Si3Sb4 (space group Fd-3m, #227) | MS2 | formation enthalpy 0.47 eV atom⁻¹
YAl2BN4 (space group P3m1, #156) | DFT (LDA) (remark: doubtful: it includes the strain energy of another functional's geometry) | formation enthalpy -0.82 eV atom⁻¹
WSi2 (space group Fm-3m, #225) | DFT-PBEsol | formation enthalpy 0.48 eV atom⁻¹; vs experiment: WSi2 (I4/mmm): formation enthalpy = -91.8 kJ/mol
InSc5N6 (space group Cm, #8) | DFT (LDA) (remark: doubtful: it includes the strain energy of another functional's geometry) | formation enthalpy -1.78 eV atom⁻¹
LiTaO3 (space group Cmcm, #63) | WC | formation enthalpy -2.57 eV atom⁻¹; vs experiment: LiTaO3 (hexagonal, R3c): formation enthalpy = -1419.2 kJ/mol (298 K)
TiNiSi4 (space group P2/c, #13) | PW91 (remark: doubtful: it includes the strain energy of another functional's geometry) | formation enthalpy -0.23 eV atom⁻¹
Pb2GeSiO8 (space group I-4, #82) | DFT-PBEsol | formation enthalpy -1.54 eV atom⁻¹
Hf2TiNb2N5 (space group Immm, #71) | LAK (remark: doubtful: it includes the strain energy of another functional's geometry) | formation enthalpy -1.49 eV atom⁻¹